RPBE run on cobalt metal (Co) (space group P6_3/mmc, hexagonal), substitutional Sc solute on the Co site at the core of a basal-slip ⟨a⟩ edge dislocation, b = 1/3⟨11-20⟩, ξ ∥ ⟨1-100⟩, gliding on (0001), periodic images of the defect 8.7 Å apart along the line finished: Sc nearest-neighbour distance in bulk = 2.61 Å, Löwdin charge of Sc in the bulk = 0.00 e, Hirshfeld moment on the Sc atom in the bulk crystal = 0.35 μB